Calculations on an O atom (bonded to 1 In, 1 Ga and 2 Zn; 3.90 Å from the defect) at an O vacancy holding one H (charge -1; as H on metal; the missing O was bonded to 3 Ga; nearest metals Ga at 1.9 Å, Ga at 2.4 Å, Ga at 2.5 Å, Ga at 2.7 Å and Zn at 3.4 Å) in amorphous InGaZnO4 (cooled at 3 K/ps) with DFT (r2SCAN) (remark: not checked against measurements; a learned potential made the glass; it may ionize in a larger cell; metals trap two of the electrons, and in HSE06 such forms are almost never as stable as charge +1; without the cell's charged background, about 0.2 eV higher per unit of positive charge; with the core hole its sign may differ) yield an O 1s binding energy shift without final-state effects, relative to the O average in the defect-free film of 0.31 eV and an O 1s BE shift (initial state only, same atom, defective minus pristine) of 0.05 eV.